Computed values

Task: estimate the LAK on r2SCAN geometries result for a Ga atom (bonded to 5 O; to 6 O without the defect; 2.17 Å from the defect) at an O vacancy (charge +2; the missing O was bonded to 3 Ga; nearest metals Ga at 1.7 Å, Ga at 2.1 Å, Ga at 2.2 Å, Ga at 2.5 Å and Ga at 3.3 Å) in amorphous In-Ga-O with In:Ga = 1:5 (remark: such values missed their lab check; a learned potential made the glass).
Answer: ⁷¹Ga QCC (C_Q) 23.9 MHz

Task: estimate the HSE06 on r2SCAN geometries result for a Ga atom (bonded to 5 O; 3.35 Å from the defect) at interstitial H (charge +1; as a hydroxyl; nearest metals Ga at 2.4 Å, Zn at 2.5 Å, Ga at 3.2 Å, Ga at 3.3 Å and In at 3.4 Å) in a-InGaZnO4 (cooling rate 270 K/ps) (remark: such values missed their lab check; a learned potential made the glass; the sign means little, as η is near 1).
Answer: ⁷¹Ga QCC (C_Q) 20.6 MHz

Q: What does r²SCAN give for a Ga atom (bonded to 4 O; 2.73 Å from the defect) at interstitial H (charge -1; as a hydroxyl; nearest metals Ga at 2.4 Å, Ga at 2.5 Å, Ga at 2.7 Å, Ga at 2.7 Å and Ga at 2.8 Å) in amorphous-phase Ga2O3 (remark: such values missed their lab check; a learned potential made the glass; metals trap two of the electrons)?
A: The ⁷¹Ga QCC (C_Q) is 24.5 MHz and the electric field gradient asymmetry parameter is 0.33.

Task: estimate the HSE06 on r2SCAN geometries result for a Ga atom (with a share of the trapped electrons; neighbours O at 1.84, 1.92 and 2.01 Å; nearest metal In at 2.61 Å; 2.63 Å from the defect) at interstitial H (charge -1; as a hydroxyl; nearest metals Ga at 2.5 Å, Ga at 2.6 Å, In at 2.8 Å, Ga at 2.8 Å and Ga at 3.6 Å) in amorphous phase of In-Ga-Zn-O with 1:4:1 cation stoichiometry (remark: such values missed their lab check; a learned potential made the glass; metals trap two of the electrons, and in HSE06 such forms are almost never as stable as charge +1).
Answer: ⁷¹Ga QCC (C_Q) -25.1 MHz and electric field gradient asymmetry parameter 0.67

Task: estimate the HSE06 on r2SCAN geometries result for a Ga atom (bonded to 4 O; to 5 O without the defect; 2.31 Å from the defect) at an O vacancy holding one H (charge +1; as H on metal; the missing O was bonded to 3 Ga; nearest metals Ga at 1.7 Å, Ga at 2.0 Å, Ga at 2.3 Å, Ga at 3.3 Å and In at 3.5 Å) in amorphous In-Ga-O with In:Ga = 1:1 (remark: such values missed their lab check; a learned potential made the glass).
Answer: ⁷¹Ga QCC (C_Q) -14.7 MHz

Q: What does HSE06 on r2SCAN geometries give for a Ga atom (neighbours O at 1.80, 1.84, 1.87 and 1.94 Å; nearest metal Ga at 2.80 Å; 3.7 Å from the defect) at interstitial H (charge +1; as a hydroxyl; nearest metals Ga at 2.5 Å, In at 2.7 Å, In at 2.8 Å, Ga at 3.1 Å and In at 3.1 Å) in amorphous In-Ga-O with In:Ga = 2:1 (remark: such values missed their lab check; a learned potential made the glass; includes a lasting rearrangement of the glass)?
A: The ⁷¹Ga QCC (C_Q) is 18.5 MHz and the electric field gradient asymmetry parameter is 0.74.

Task: estimate the LAK on r2SCAN geometries result for a Ga atom (with a share of the trapped electrons; neighbours O at 1.87, 1.90 and 1.92 Å; nearest metal Zn at 2.32 Å; 4.51 Å from the defect) at interstitial H (charge -1; as a hydroxyl; nearest metals Zn at 2.3 Å, Zn at 2.4 Å, Ga at 2.6 Å, Zn at 2.9 Å and Ga at 2.9 Å) in amorphous Ga-Zn-O with Ga:Zn = 1:1 (remark: such values missed their lab check; a learned potential made the glass; metals trap two of the electrons; includes a lasting rearrangement of the glass).
Answer: ⁷¹Ga QCC (C_Q) -26.4 MHz and electric field gradient asymmetry parameter 0.48

Q: What does LAK on r2SCAN geometries give for a Ga atom (bonded to 4 O; 3.91 Å from the defect) at interstitial H (charge +1; as a hydroxyl; nearest metals Ga at 2.3 Å, Ga at 2.5 Å, Ga at 2.5 Å, Ga at 2.9 Å and Zn at 3.0 Å) in amorphous phase of In-Ga-Zn-O with 2:3:1 cation stoichiometry (remark: such values missed their lab check; a learned potential made the glass; includes a lasting rearrangement of the glass)?
A: The ⁷¹Ga QCC (C_Q) is -16.6 MHz.

Q: What does r²SCAN give for a Ga atom (bonded to 4 O; to 5 O without the defect; 2.76 Å from the defect) at an O vacancy holding two H (charge +2; as one H on metal and a hydroxyl; the missing O was bonded to 1 In, 1 Ga and 1 Zn; nearest metals Zn at 1.9 Å, Ga at 1.9 Å, In at 2.3 Å, Ga at 3.3 Å and In at 3.7 Å) in amorphous In-Ga-Zn oxide (In:Ga:Zn = 3:2:1) (remark: such values missed their lab check; a learned potential made the glass; the sign means little, as η is near 1)?
A: The ⁷¹Ga QCC (C_Q) is -13.3 MHz and the electric field gradient asymmetry parameter is 0.97.

Q: What does LAK on r2SCAN geometries give for a Ga atom (bonded to 5 O; 3.49 Å from the defect) at an O vacancy with one H 3.6 Å away (charge -1; as H on metal; the missing O was bonded to 2 In and 1 Zn; the metals nearest to the vacant site are In at 1.6 Å, In at 2.1 Å, In at 2.2 Å, Zn at 2.6 Å and Zn at 3.1 Å) in amorphous phase of In-Ga-Zn-O with 3:1:1 cation stoichiometry (remark: such values missed their lab check; a learned potential made the glass; it may ionize in a larger cell; metals trap two of the electrons, and in HSE06 such forms are almost never as stable as charge +1; the sign means little, as η is near 1)?
A: The ⁷¹Ga QCC (C_Q) is 22.8 MHz.

Task: estimate the r²SCAN result for a Ga atom (with a share of the trapped electrons; neighbours O at 1.87, 1.89 and 1.91 Å; nearest metal Ga at 2.42 Å; 1.61 Å from the defect) at an O vacancy holding one H (charge -1; as H on metal; the missing O was bonded to 2 Ga and 1 Zn; nearest metals Ga at 1.6 Å, Ga at 1.6 Å, Zn at 2.3 Å, Ga at 2.9 Å and Ga at 3.1 Å) in amorphous Ga-Zn-O with Ga:Zn = 5:1 (remark: such values missed their lab check; a learned potential made the glass; metals trap two of the electrons).
Answer: ⁷¹Ga QCC (C_Q) -22.7 MHz and electric field gradient asymmetry parameter 0.48

Task: estimate the r²SCAN result for a Ga atom (bonded to 4 O; 3.88 Å from the defect) at interstitial H (charge +1; as a hydroxyl; nearest metals Zn at 2.3 Å, Zn at 2.4 Å, Ga at 2.5 Å, Zn at 2.8 Å and Zn at 3.0 Å) in amorphous Ga-Zn-O with Ga:Zn = 1:2 (remark: such values missed their lab check; a learned potential made the glass).
Answer: ⁷¹Ga QCC (C_Q) -18.1 MHz and electric field gradient asymmetry parameter 0.79

Q: What does LAK on r2SCAN geometries give for a Ga atom (bonded to 4 O; 3.74 Å from the defect) at an O vacancy holding one H (charge +1; as H on metal; the missing O was bonded to 2 Ga and 1 Zn; nearest metals Ga at 2.1 Å, Zn at 2.4 Å, Ga at 2.5 Å, Ga at 2.6 Å and Zn at 3.2 Å) in amorphous Ga-Zn-O with Ga:Zn = 2:1 (remark: such values missed their lab check; a learned potential made the glass; the sign means little, as η is near 1)?
A: The ⁷¹Ga QCC (C_Q) is 19.2 MHz.

Task: estimate the r²SCAN result for a Ga atom (bonded to 5 O; to 4 O without the defect; 2.92 Å from the defect) at an O vacancy (charge +2; the missing O was bonded to 2 Ga and 1 Zn; nearest metals Ga at 2.0 Å, Zn at 2.2 Å, Ga at 2.2 Å, Ga at 2.9 Å and Ga at 2.9 Å) in amorphous phase of In-Ga-Zn-O with 1:3:2 cation stoichiometry (remark: such values missed their lab check; a learned potential made the glass).
Answer: ⁷¹Ga QCC (C_Q) -21.0 MHz and electric field gradient asymmetry parameter 0.73

Q: What does r²SCAN give for a Ga atom (bonded to 5 O; 3.85 Å from the defect) at interstitial H (charge -1; as H on metal; nearest metals Zn at 1.6 Å, Zn at 1.7 Å, Zn at 2.5 Å, Zn at 3.0 Å and Ga at 3.0 Å) in amorphous Ga-Zn-O with Ga:Zn = 1:5 (remark: such values missed their lab check; a learned potential made the glass; usually not the lowest form at this charge; includes a lasting rearrangement of the glass; the sign means little, as η is near 1)?
A: The ⁷¹Ga QCC (C_Q) is 21.5 MHz and the electric field gradient asymmetry parameter is 0.90.

Task: estimate the r²SCAN result for a Ga atom (bonded to 4 O at 1.82 to 1.87 Å) in amorphous phase of In-Ga-Zn-O with 1:1:2 cation stoichiometry (defect-free quenched configuration #8) (remark: such values missed their lab check; a learned potential made the glass).
Answer: ⁷¹Ga QCC (C_Q) -13.8 MHz and electric field gradient asymmetry parameter 0.73